Computed values

intermetallic MnFeNi5Ga in Amm2, No. 38 by DFT (LDA) → net spin moment 0.86 μB per atom
(100) intermetallic Co2NiAl surface in I-4m2, No. 119, 9.1 Å film by hybrid DFT (HSE06) → net spin moment 0.93 μB per atom
SrRuNiO6 in P312, (11-20) surface, 7.5 Å film by DFT (PBEsol) → net spin moment 0.22 μB per atom
intermetallic CoNi5Cu4 in P4/mmm, No. 123 by DFT (PBEsol) → net spin moment 0.29 μB per atom
intermetallic Pt3Ni4 in R-3m, No. 166 by DFT (r2SCAN) → net spin moment 0.57 μB per atom
OsInO4 (osmium indium oxide) in P2_1/c, No. 14 by DFT (PBEsol) → net spin moment 0.08 μB per atom
LuVO4, (001) film, about 8 Å thick (on the ordered crystal's own axes), with Se for the outermost O by hybrid DFT (HSE06) → net spin moment 0.16 μB per atom
intermetallic MgYCo4 in F-43m, No. 216 by LAK → net spin moment 1.01 μB per atom
La3Fe2B2N3 in I4/mmm, No. 139 by DFT (LDA) → net spin moment 0.30 μB per atom
TiVO4 in I41md, (110) surface, 11.4 Å film by DFT (PBEsol) → net spin moment 0.17 μB per atom
(001) intermetallic Pt2Ni surface in I4/mmm, No. 139, 16.5 Å film by hybrid DFT (HSE06) → net spin moment 0.58 μB per atom
SrMnGe (strontium manganese germanide) in P4/nmm, No. 129, (100) facet, 9.9 Å film by DFT (r2SCAN) → net spin moment 0.94 μB per atom